Computed values

A slab cut parallel to the (100) plane of CaAuZn₃ (about 8 Å thick) was studied in optB88-vdW, where its work function equals 3.84 eV. caesium calcium bromide(1 0 0) (No. 63) (8.6 Å film) was studied in PET-OMat-S (machine-learned potential), where its surface energy equals 0.24 J/m². Within PBEsol, a neutral magnesium antisite on the iridium site in Mg₃La₃Ir₂Au (No. 157) (27-atom cell, from the pure elements) is found to have a formation energy of 1.87 eV. Hf₃RhCo₂Al₃(10-10) (No. 189) (17.8 Å film) was studied in PBEsol, where its work function equals 4.02 eV.